Computed values

| formula | symmetry | method | volume per atom [Å^3/atom] |
|---|---|---|---|
| orthorhombic CrI4Rb2 | Cmce | r2SCAN+rVV10 | 41.3 |
| monoclinic Mg3Mn2Na5Se10 | C2/m | r²SCAN | 21.8 |
| LaCCl | C2/m | r2SCAN+rVV10 | 23.1 |
| cubic F3LiMg | Im-3 | r²SCAN | 10.2 |